DFT results

hexagonal FeNb$_{3}$S$_{6}$ (space group #182) was studied in a learned potential, on slabs that it relaxed and DFT didn't, where its average surface energy of the equilibrium crystal shape from slabs relaxed with a machine-learned potential rather than DFT equals 1.25 J/m2, its relative area of the predominant {hkl} family on the equilibrium crystal shape (ECS), from MLIP-optimized slabs without DFT reoptimization equals 29 %, its Wulff shape flatness (MLIP-relaxed slabs, no DFT relaxation) equals 1.701, its elongation of the Wulff polyhedron based on surface slabs relaxed by a machine-learned force field instead of DFT equals 1 and its Wulff shape sphericity (MLIP-relaxed slabs, no DFT relaxation) equals 0.92.
tetragonal MgZrBi (space group #129) was studied in a learned potential, on slabs that it relaxed and DFT didn't, where its average surface energy of the equilibrium crystal shape from slabs relaxed with a machine-learned potential rather than DFT equals 0.93 J/m2, its relative area of the predominant {hkl} family on the equilibrium crystal shape (ECS), from MLIP-optimized slabs without DFT reoptimization equals 44 %, its Wulff shape flatness (MLIP-relaxed slabs, no DFT relaxation) equals 1.8, its elongation of the Wulff polyhedron based on surface slabs relaxed by a machine-learned force field instead of DFT equals 1 and its Wulff shape sphericity (MLIP-relaxed slabs, no DFT relaxation) equals 0.86.
rhombohedral AlGeSe (space group #166) was studied in a learned potential, on slabs that it relaxed and DFT didn't, where its average surface energy of the equilibrium crystal shape from slabs relaxed with a machine-learned potential rather than DFT equals 0.29 J/m2, its relative area of the predominant {hkl} family on the equilibrium crystal shape (ECS), from MLIP-optimized slabs without DFT reoptimization equals 78 %, its Wulff shape flatness (MLIP-relaxed slabs, no DFT relaxation) equals 6.59, its elongation of the Wulff polyhedron based on surface slabs relaxed by a machine-learned force field instead of DFT equals 1 and its Wulff shape sphericity (MLIP-relaxed slabs, no DFT relaxation) equals 0.54.
cubic Ti$_{6}$AuGa (space group #200) was studied in a learned potential, on slabs that it relaxed and DFT didn't, where its average surface energy of the equilibrium crystal shape from slabs relaxed with a machine-learned potential rather than DFT equals 2.32 J/m2, its relative area of the predominant {hkl} family on the equilibrium crystal shape (ECS), from MLIP-optimized slabs without DFT reoptimization equals 46 %, its Wulff shape flatness (MLIP-relaxed slabs, no DFT relaxation) equals 1, its elongation of the Wulff polyhedron based on surface slabs relaxed by a machine-learned force field instead of DFT equals 1 and its Wulff shape sphericity (MLIP-relaxed slabs, no DFT relaxation) equals 0.98.
Within a learned potential, on slabs that it relaxed and DFT didn't, rhombohedral barium arsenate (space group #166) is found to have an average surface energy of the equilibrium crystal shape from slabs relaxed with a machine-learned potential rather than DFT of 0.77 J/m2, a relative area of the predominant {hkl} family on the equilibrium crystal shape (ECS), from MLIP-optimized slabs without DFT reoptimization of 22 %, a Wulff shape flatness (MLIP-relaxed slabs, no DFT relaxation) of 1.23, an elongation of the Wulff polyhedron based on surface slabs relaxed by a machine-learned force field instead of DFT of 1 and a Wulff shape sphericity (MLIP-relaxed slabs, no DFT relaxation) of 0.96.
Within a learned potential, on slabs that it relaxed and DFT didn't, rocksalt tin antimonide is found to have an average surface energy of the equilibrium crystal shape from slabs relaxed with a machine-learned potential rather than DFT of 0.561 J/m2, a relative area of the predominant {hkl} family on the equilibrium crystal shape (ECS), from MLIP-optimized slabs without DFT reoptimization of 61 %, a Wulff shape flatness (MLIP-relaxed slabs, no DFT relaxation) of 1, an elongation of the Wulff polyhedron based on surface slabs relaxed by a machine-learned force field instead of DFT of 1 and a Wulff shape sphericity (MLIP-relaxed slabs, no DFT relaxation) of 0.92.
tetragonal CdMnAl$_{4}$Se$_{8}$ (space group #81) was studied in a learned potential, on slabs that it relaxed and DFT didn't, where its average surface energy of the equilibrium crystal shape from slabs relaxed with a machine-learned potential rather than DFT equals 0.73 J/m2, its relative area of the predominant {hkl} family on the equilibrium crystal shape (ECS), from MLIP-optimized slabs without DFT reoptimization equals 23 %, its Wulff shape flatness (MLIP-relaxed slabs, no DFT relaxation) equals 1, its elongation of the Wulff polyhedron based on surface slabs relaxed by a machine-learned force field instead of DFT equals 1.12 and its Wulff shape sphericity (MLIP-relaxed slabs, no DFT relaxation) equals 0.96.
monoclinic K$_{2}$Mn$_{2}$C$_{12}$O$_{12}$·2H$_{2}$O (space group #14) was studied in a learned potential, on slabs that it relaxed and DFT didn't, where its average surface energy of the equilibrium crystal shape from slabs relaxed with a machine-learned potential rather than DFT equals 0.49 J/m2, its relative area of the predominant {hkl} family on the equilibrium crystal shape (ECS), from MLIP-optimized slabs without DFT reoptimization equals 39 %, its Wulff shape flatness (MLIP-relaxed slabs, no DFT relaxation) equals 1.16, its elongation of the Wulff polyhedron based on surface slabs relaxed by a machine-learned force field instead of DFT equals 1.48 and its Wulff shape sphericity (MLIP-relaxed slabs, no DFT relaxation) equals 0.88.